Computed values

* CsSb2O6 (Fd-3m): r2SCAN+rVV10 E_f -1.57 eV atom⁻¹